formula & space group & functional & plasma frequency ω$_p$ [eV] & √⟨v_F²⟩ [×10⁵ m/s] & ρ$_{0λ}$ product [×10⁻¹⁶ Ω m²] & lowest plasma frequency ω$_p$ [eV] & maximum plasma frequency [eV] & resistivity × MFP along the best axis [×10⁻¹⁶ Ω m²] \\
\hline
tetragonal CaGe$_2$Zn$_2$ & I4/mmm, no. 139 & r²SCAN & 3.96 & 7.30 & 24.7 & 3.47 & 4.19 & 23.3 \\
TaPt6Cu5 & Cmmm & r²SCAN & 4.81 & 6.18 & 13.9 & 4.50 & 5.05 & 12.9 \\
trigonal Al$_2$MnNi$_3$ & P$\bar{3}$m1, no. 164 & r²SCAN & 3.72 & 3.27 & 12.8 & 3.16 & 3.97 & 11.3 \\
monoclinic GaLa$_8$Sn$_2$ & C2/m, no. 12 & r²SCAN & 2.00 & 2.19 & 29.3 & 1.79 & 2.29 & 22.5 \\
ScCu9Sn2 & R-3m & r²SCAN & 4.20 & 4.34 & 13.2 & 4.09 & 4.26 & 13.1 \\
BiAlSe2 & R-3m & r2SCAN+rVV10 & 4.59 & 12.6 & 29.6 & 0.71 & 5.60 & 19.9 \\
orthorhombic Ag$_{14}$AuPt & Amm2, no. 38 & r²SCAN & 6.71 & 10.5 & 12.2 & 6.32 & 7.39 & 10.7 \\
CoMnN2 & I-42d & r²SCAN & 1.87 & 2.35 & 37.4 & 1.84 & 1.92 & 36.3 \\
orthorhombic Fe$_2$IrNi & Cmmm, no. 65 & r²SCAN & 3.67 & 3.20 & 12.8 & 2.77 & 4.15 & 10.3 \\
HoZn3 & Pnma & r²SCAN & 3.81 & 4.94 & 17.6 & 3.25 & 4.31 & 13.7 \\
rhombohedral Ag$_2$MgY$_4$Zn & R$\bar{3}$m, no. 166 & r²SCAN & 3.78 & 4.02 & 14.6 & 3.73 & 3.89 & 14.3 \\
triclinic AgAu$_{12}$In$_6$ & P$\bar{1}$, no. 2 & r²SCAN & 5.29 & 8.18 & 15.1 & 4.84 & 5.55 & 13.7 \\
monoclinic CuSi$_2$Zr$_2$ & C2/m, no. 12 & r²SCAN & 3.17 & 3.80 & 20.2 & 2.78 & 3.66 & 16.2 \\
Y2RhPt5 & Pbam & r²SCAN & 4.49 & 3.75 & 10.4 & 4.04 & 4.80 & 9.17 \\
6H-barium ruthenate & P6$_3$/mmc, no. 194 & r²SCAN & 1.54 & 2.30 & 51.4 & 1.24 & 2.01 & 32.0 \\
tetragonal MnZn & P4/nmm, no. 129 & r²SCAN & 5.57 & 6.60 & 10.7 & 5.37 & 5.66 & 9.90 \\